DFT results

When a v_Li^0 center (site 3 of 4) in sodium lithium sulfide (NaLiS2) in P3m1 (48-atom simulation cell, with respect to the elemental phases) is calculated with MACE-MPA-0 (machine-learned potential), the formation energy is 1.9 eV.
We ran LDA on a C_i^0 center in Al-Cu compound Al2Cu in P-3m1 (Al-rich limit, 27-atom supercell) (remark: doubtful: it includes the strain energy of another functional's geometry) and found that its formation energy is 1.5 eV.
When a Sb_i^0 center in Al5As2Sb3 in I-4m2 (30-atom simulation cell, with respect to the elemental phases) is calculated with PBEsol, the formation energy is 3.1 eV.
We ran r2SCAN on a v_Ge^0 center (site 7 of 11) in Ge11Si in P1 (Si-rich limit, 24-atom supercell) (remark: doubtful: it includes the strain energy of another functional's geometry) and found that its formation energy is 2.8 eV.
When a neutral Ta vacancy (site 1 of 2) in ZrTa4C5 in C2/m (30-atom cell, from the pure elements) is calculated with PBE, the formation energy is 4.3 eV.
When a Pd_As^0 center in PdAs2 (palladium diarsenide) in Pa-3 (Pd-rich limit, 24-atom supercell) is calculated with r2SCAN (remark: doubtful: it includes the strain energy of another functional's geometry), the formation energy is 0.9 eV.
We ran MACE-MPA-0 (machine-learned potential) on a v_In^0 center (site 5 of 6) in AsIn2P in Cm (24-atom simulation cell, with respect to the elemental phases) and found that its formation energy is 2.6 eV.
We ran revPBE on a v_Sb^0 center (next to 3 Se and 3 Te) in a sheet of Sb2Se2Te (supercell of 35 atoms at an in-plane biaxial strain of +1.5%, chemical potentials of the pure elements) (remark: doubtful: it includes the strain energy of another functional's geometry) and found that its formation energy is 2.1 eV.
When a neutral C vacancy (site 2 of 3) in 6H-SiC in P63mc (48-atom cell, Si-rich) is calculated with WC (remark: doubtful: it includes the strain energy of another functional's geometry), the formation energy is 3.4 eV.
We ran LDA on a v_Au^0 center in potassium gold germanide (K3AuGe4) in Pmmn (32-atom simulation cell, with respect to the elemental phases) (remark: doubtful: it includes the strain energy of another functional's geometry) and found that its formation energy is 1.5 eV.
When a v_S^0 center (site 1 of 4) in niobium tungsten molybdenum sulfide (NbWMo2S8) in Pmm2 (24-atom simulation cell, with respect to the elemental phases) is calculated with SevenNet-l3i5 (machine-learned potential) (remark: doubtful: it includes the strain energy of another functional's geometry), the formation energy is 2.6 eV.
When a neutral Ta vacancy in Ta2PdS6 in C2/m (27-atom cell, from the pure elements) is calculated with PET-OMAD-S (machine-learned potential) (remark: doubtful: it includes the strain energy of another functional's geometry), the formation energy is 6.7 eV.
We ran BLYP on an Ag_Bi^0 center in rhombohedral silver bismuth diselenide in R-3m (28-atom simulation cell, with respect to the elemental phases) (remark: doubtful: it includes the strain energy of another functional's geometry) and found that its formation energy is 0.3 eV.
We ran r²SCAN+D3(BJ)-ATM on a Te_i^0 center in As2Te3 (arsenic(III) telluride) in C2/m (Te-rich limit, 30-atom supercell) (remark: doubtful) and found that its formation energy is 2.2 eV.
When a v_B^0 center (site 1 of 2) in B4GeLi in Pmmm (24-atom simulation cell, with respect to the elemental phases) is calculated with PBE, the formation energy is 1.1 eV.
We ran SevenNet-l3i5 (machine-learned potential) on a neutral O vacancy (site 1 of 3) in Ba2In2O5 in Ima2 (36-atom cell, from the pure elements) and found that its formation energy is 3.4 eV.
When a v_P^0 center (site 1 of 4) in tantalum niobium phosphide (TaNb3P4) in P1 (24-atom simulation cell, with respect to the elemental phases) is calculated with PBE (remark: doubtful: it includes the strain energy of another functional's geometry), the formation energy is 4.1 eV.
When a v_O^0 center (4-fold site) in LuNbO4 (lutetium orthoniobate) in P2/c (24-atom simulation cell, with respect to the elemental phases) is calculated with PBEsol, the formation energy is 5.8 eV.
When a v_N^0 center in w-boron nitride (B-rich limit, 36-atom supercell) is calculated with PET-OMat-S (machine-learned potential), the formation energy is 3.0 eV.
When a neutral Te-on-Mo antisite in WMoTe4 in P-6m2 (24-atom cell, from the pure elements) is calculated with rVV10 (remark: doubtful), the formation energy is 3.0 eV.
We ran PBE on a neutral Sn vacancy (site 1 of 2) in MgZnSn2O6 in R3 (40-atom cell, from the pure elements) (remark: doubtful: it includes the strain energy of another functional's geometry) and found that its formation energy is 9.3 eV.
When a Cu_i^0 center in wurtzite magnesium monoxide (O-rich limit, 48-atom supercell) is calculated with SevenNet-l3i5 (machine-learned potential), the formation energy is 3.5 eV.
When a v_Hg^0 center in Pt-Hg compound PtHg4 in Im-3m (Hg-rich limit, 25-atom supercell) is calculated with TPSS (remark: doubtful: it includes the strain energy of another functional's geometry), the formation energy is 1.1 eV.
We ran r2SCAN on a N_P^0 center in C2Hf2NNb2P in I4/mmm (32-atom simulation cell, with respect to the elemental phases) and found that its formation energy is -2.3 eV.
When a neutral Zn-on-Mn antisite in MnZn in Pm-3m (32-atom cell, Mn-rich) is calculated with PBEsol, the formation energy is -0.2 eV.
We ran PET-OMat-S (machine-learned potential) on a neutral N interstitial in Co2GeSi in P21 (32-atom cell, from the pure elements) and found that its formation energy is 2.0 eV.
When a v_Si^0 center (8-fold site) in C49 titanium disilicide in Cmcm (Ti-rich limit, 30-atom supercell) is calculated with PBEsol, the formation energy is 0.5 eV.
When a v_C^0 center (site 5 of 5) in C5Si4Sn in R3m (40-atom simulation cell, with respect to the elemental phases) is calculated with PBE (remark: doubtful: it includes the strain energy of another functional's geometry), the formation energy is 3.5 eV.
We ran MACE-MPA-0 (machine-learned potential) on a v_Ni^0 center (site 3 of 4) in titanium cobalt nickel silicide (Ti3CoNi4Si4) in Pm (24-atom simulation cell, with respect to the elemental phases) and found that its formation energy is 1.7 eV.
When a v_Y^0 center in M'-yttrium orthotantalate in P2/c (24-atom simulation cell, with respect to the elemental phases) is calculated with LDA (remark: doubtful: it includes the strain energy of another functional's geometry), the formation energy is 15.6 eV.
When a Sc_Ba^0 center (site 2 of 2) in Na-Ba-Sc compound NaBa6Sc in P-6m2 (24-atom simulation cell, with respect to the elemental phases) is calculated with PET-OMAD-S (machine-learned potential), the formation energy is 1.1 eV.
We ran r2SCAN on a Ga_In^0 center in indium gallium aluminum oxide (InGa2AlO6) in R3 (40-atom simulation cell, with respect to the elemental phases) and found that its formation energy is -0.6 eV.